When Al in place of Si at the interface of Sc3Si5(11-20) on Si(001) (1.12×10¹⁴ per cm²) is calculated with r2SCAN (remark: a nearly equal site gives another shift; an idealized interface; this method failed its lab check), the dopant-induced shift of the electron Schottky barrier is 0.13 eV.
We ran r2SCAN on copper in an interstitial site at the sevenfold interface of a CoSi2(001) film on Si(001) (1.69×10¹⁴ per cm²) (remark: another sort of site lies lower; a lone dopant may differ; an idealized interface; this method failed its lab check) and found that its dopant-induced shift of the electron Schottky barrier is 0.00 eV.
When Sb in place of Si at the interface of TiN(001) on Si(001) (1.35×10¹⁴ per cm²) is calculated with HSE06 (remark: a nearly equal site gives another shift; a coarse k-mesh; a lone dopant may differ; an idealized interface; the same calculation in r2SCAN failed its lab check), the dopant-induced shift of the electron Schottky barrier is 0.22 eV.
When TiN(111)/Si(111) interface with B substituted for Si (1.95×10¹⁴ per cm²) is calculated with r2SCAN (remark: a lone dopant may differ; an idealized interface; this method failed its lab check), the dopant-induced shift of the electron Schottky barrier is 0.21 eV.
When germanium substituting for silicon at the Al(001)/Si(001) interface (1.69×10¹⁴ per cm²) is calculated with HSE06 (remark: an idealized interface; the same calculation in r2SCAN failed its lab check), the dopant-induced shift of the electron Schottky barrier is -0.02 eV.
We ran HSE06 on Al in place of Ge at the interface of NiGe(212) on Ge(001) (1.55×10¹⁴ per cm²) (remark: a coarse k-mesh; an idealized interface; the same calculation in r2SCAN failed its lab check) and found that its dopant-induced shift of the electron Schottky barrier is 0.03 eV.
We ran HSE06 on Be_Ga substitutional defect at the interface between Pt(001) and GaAs(001) (1.56×10¹⁴ per cm²) (remark: a nearly equal site gives another shift; a coarse k-mesh; a lone dopant may differ; an idealized interface; the same calculation in r2SCAN failed its lab check on Si and Ge) and found that its dopant-induced shift of the electron Schottky barrier is -0.07 eV.
We ran HSE06 on Si→As substitution at the ZrSi2(010)/Si(001) junction interface (1.69×10¹⁴ per cm²) (remark: an idealized interface; the same calculation in r2SCAN failed its lab check) and found that its dopant-induced shift of the electron Schottky barrier is -0.06 eV.
When Pt substituting for Sc at the ScSi(010)/Si(001) interface (1.69×10¹⁴ per cm²) is calculated with HSE06 (remark: another sort of site lies lower; the Fermi level reaches a band edge; an idealized interface; the same calculation in r2SCAN failed its lab check), the dopant-induced shift of the electron Schottky barrier is 0.16 eV.
When Ga in place of Ge or Si at the interface of CoSi2(001) on Si0.5Ge0.5(001) (0.81×10¹⁴ per cm²) is calculated with r2SCAN (remark: another sort of site lies lower; an idealized interface; this method failed its lab check), the dopant-induced shift of the electron Schottky barrier is 0.07 eV.
When Sc substituting for Ti at the Ti5Si3(10-11)/Si(001) interface (1.69×10¹⁴ per cm²) is calculated with r2SCAN (remark: an idealized interface; this method failed its lab check), the dopant-induced shift of the electron Schottky barrier is -0.04 eV.
When La in place of Ti at the interface of C49-TiSi2(010) on Si(001) (1.69×10¹⁴ per cm²) is calculated with HSE06 (remark: a lone dopant may differ; an idealized interface; the same calculation in r2SCAN failed its lab check), the dopant-induced shift of the electron Schottky barrier is -0.04 eV.
When N-site O at the interface of TiN(111) with GaN(10-10) (0.76×10¹⁴ per cm²) is calculated with r2SCAN (remark: an idealized interface; this method failed its lab check on Si and Ge), the dopant-induced shift of the electron Schottky barrier is -0.01 eV.
We ran HSE06 on C49-TiSi2(010)/Si(001):In_Si, interface site (1.69×10¹⁴ per cm²) (remark: a nearly equal site gives another shift; an idealized interface; the same calculation in r2SCAN failed its lab check) and found that its dopant-induced shift of the electron Schottky barrier is 0.22 eV.
We ran r2SCAN on Si→Ga substitution at the ZrSi(001)/Si(111) junction interface (1.95×10¹⁴ per cm²) (remark: an idealized interface; this method failed its lab check) and found that its dopant-induced shift of the electron Schottky barrier is 0.41 eV.
We ran HSE06 on Ga in place of Si at the interface of CoSi2(001) on Si(001), sevenfold (1.69×10¹⁴ per cm²) (remark: another sort of site lies lower; a nearly equal site gives another shift; an idealized interface; the same calculation in r2SCAN failed its lab check) and found that its dopant-induced shift of the electron Schottky barrier is 0.23 eV.
We ran r2SCAN on Sn substituting for Si at the type-B CoSi2(111)/Si(111) interface (1.95×10¹⁴ per cm²) (remark: an idealized interface; this method failed its lab check) and found that its dopant-induced shift of the electron Schottky barrier is -0.10 eV.
When interfacial Mg_In in TiN(001)/InP(001) (1.43×10¹⁴ per cm²) is calculated with r2SCAN (remark: a nearly equal site gives another shift; the Fermi level reaches a band edge; a lone dopant may differ; an idealized interface; this method failed its lab check on Si and Ge), the dopant-induced shift of the electron Schottky barrier is 0.70 eV.
When Si→Ga substitution at the Sc3Si5(11-20)/Si(001) junction interface (1.12×10¹⁴ per cm²) is calculated with HSE06 (remark: a lone dopant may differ; an idealized interface; the same calculation in r2SCAN failed its lab check), the dopant-induced shift of the electron Schottky barrier is 0.16 eV.
When C_Si at the 7-fold CoSi2/Si(001) interface (1.69×10¹⁴ per cm²) is calculated with r2SCAN (remark: another sort of site lies lower; an idealized interface; this method failed its lab check), the dopant-induced shift of the electron Schottky barrier is 0.04 eV.
When Sn_Ge or Sn_Si substitutional defect at the CoSi2(001)/Si0.5Ge0.5(001) interface (0.81×10¹⁴ per cm²) is calculated with r2SCAN (remark: an idealized interface; this method failed its lab check), the dopant-induced shift of the electron Schottky barrier is 0.00 eV.
We ran HSE06 on Si→S substitution at the WSi2(110)/Si(001) junction interface (1.12×10¹⁴ per cm²) (remark: an idealized interface; the same calculation in r2SCAN failed its lab check) and found that its dopant-induced shift of the electron Schottky barrier is 0.18 eV.
When C54-TiSi2(010)//Si(001) interface, Ni on Ti site (1.35×10¹⁴ per cm²) is calculated with r2SCAN (remark: another sort of site lies lower; an idealized interface; this method failed its lab check), the dopant-induced shift of the electron Schottky barrier is 0.10 eV.
We ran r2SCAN on Sb in place of Si at the interface of NiSi(001) on Si(001) (1.12×10¹⁴ per cm²) (remark: a lone dopant may differ; an idealized interface; this method failed its lab check) and found that its dopant-induced shift of the electron Schottky barrier is -0.18 eV.
When Si→Sb substitution at the Sc3Si5(11-20)/Si(001) junction interface (0.56×10¹⁴ per cm²) is calculated with r2SCAN (remark: the Fermi level reaches a band edge; an idealized interface; this method failed its lab check), the dopant-induced shift of the electron Schottky barrier is -0.01 eV.
When Si→In substitution at the ZrSi(001)/Si(111) junction interface (1.95×10¹⁴ per cm²) is calculated with HSE06 (remark: an idealized interface; the same calculation in r2SCAN failed its lab check), the dopant-induced shift of the electron Schottky barrier is 0.39 eV.
When Zr in place of Pt at the interface of PtSi(110) on Si0.5Ge0.5(111) (1.25×10¹⁴ per cm²) is calculated with HSE06 (remark: another sort of site lies lower; the Fermi level reaches a band edge; an idealized interface; the same calculation in r2SCAN failed its lab check), the dopant-induced shift of the electron Schottky barrier is -0.11 eV.
When Si→B substitution at the WSi2(110)/Si(001) junction interface (1.12×10¹⁴ per cm²) is calculated with HSE06 (remark: an idealized interface; the same calculation in r2SCAN failed its lab check), the dopant-induced shift of the electron Schottky barrier is -0.07 eV.
When Mg in place of In at the interface of Au(001) on InP(001) (1.43×10¹⁴ per cm²) is calculated with HSE06 (remark: a lone dopant may differ; an idealized interface; the same calculation in r2SCAN failed its lab check on Si and Ge), the dopant-induced shift of the electron Schottky barrier is 0.16 eV.
We ran HSE06 on As substituting for Si at the interface between Ti3SiC2(0001) and 4H-SiC(0001) (3.05×10¹⁴ per cm²) (remark: carriers limit the shift; a lone dopant may differ; an idealized interface; the same calculation in r2SCAN failed its lab check on Si and Ge) and found that its dopant-induced shift of the electron Schottky barrier is -0.55 eV.
We ran r2SCAN on Si→In substitution at the ScSi(010)/Si(001) junction interface (1.69×10¹⁴ per cm²) (remark: a nearly equal site gives another shift; the Fermi level reaches a band edge; a lone dopant may differ; an idealized interface; this method failed its lab check) and found that its dopant-induced shift of the electron Schottky barrier is 0.05 eV.
We ran HSE06 on Si→C substitution at the WSi2(110)/Si(111) junction interface (1.95×10¹⁴ per cm²) (remark: a lone dopant may differ; an idealized interface; the same calculation in r2SCAN failed its lab check) and found that its dopant-induced shift of the electron Schottky barrier is 0.44 eV.